## C6H8P2O4S in P21/m
r²SCAN+D4 results
calculated band gap: 1.47 eV

## Ge2Si2Sn in Imm2, uniaxial strain ∥ [100]: +4.5%, transverse dimensions constant
MS0 results
remark: doubtful: the gap is so narrow that the bands may be crossed or inverted
calculated band gap: 0.13 eV

## HfMoNb2 in Immm
HSE06 hybrid DFT results
calculated band gap: 0.00 eV

## AlBaCd2 in Cmcm, constrained to the BaZn2Al lattice
DFT-LDA results
calculated band gap: 0.00 eV

## YCu2Sn2 in P4/nmm
MS0 results
calculated band gap: 0.00 eV

## HfKO6TiY in F-43m, under an applied pressure of 4 GPa
GGA-PBEsol results
calculated band gap: 2.29 eV

## La3OZn in Pm-3m
HSE06 hybrid DFT results
calculated band gap: 0.00 eV

## Fe4SiTi3 in Im-3m
HSE06 hybrid DFT results
calculated band gap: 0.00 eV

## Ta6Al7 in R-3m, -3% uniaxial strain along [11-20], other dimensions held
GGA-PBEsol results
calculated band gap: 0.00 eV

## Si2C3 in R3m
rev-vdW-DF2 results
calculated band gap: 0.00 eV

## C16H11BrO in P1
DFT-LDA results
calculated band gap: 2.18 eV

## IrPtRh6 in P4/mmm
HSEsol results
calculated band gap: 0.00 eV

## Hf3Se3Te5Zr in P3m1, under an applied pressure of 2 GPa
HSE06+D3(BJ) results
calculated band gap: 0.00 eV

## Bi6NbO12 in R-3
HSE06 hybrid DFT results
calculated band gap: 0.00 eV

## Mg2Rb4SiSn in Amm2
GW (G0W0@r²SCAN) results
calculated band gap: 0.63 eV

## Co2Fe2Si in R-3m, constrained to the Fe2Co2Al lattice
DFT-LDA results
calculated band gap: 0.00 eV

## D022 Pd3Ta in I4/mmm
r²SCAN-L results
calculated band gap: 0.00 eV

## CrO6ScTi2 in R3
GGA-PBEsol results
remark: doubtful
calculated band gap: 0.00 eV

## Ni3Pd in I4/mmm
HSE06 hybrid DFT results
calculated band gap: 0.00 eV

## Cu2GeHgS4 in Ama2
HSE06 hybrid DFT results
calculated band gap: 0.00 eV
measured: Cu2GeHgS4 (high-temperature orthorhombic, Pmn21): band gap 1.6 eV

## C6H10N2O4 in Ibam, under an applied pressure of 1.5 GPa
MGGAC results
calculated band gap: 1.81 eV

## GeSn2S4Se2 in C2/m, on the lattice of HfSn2S4Se2
HSE06+D3 results
calculated band gap: 1.53 eV

## Br3CsMn in P63/mmc, +2% biaxial strain parallel to (0001)
HSE06 hybrid DFT results
remark: not the ground state
calculated band gap: 3.59 eV

## AsCuLiRb in P21/m
GW (G0W0@HSE06) results
calculated band gap: 1.30 eV